{"formula": "ZnIrB₄C₁₆N₁₆", "sg": "No. 12", "xc": "r²SCAN+rVV10", "calculated Eg [eV]": 1.6}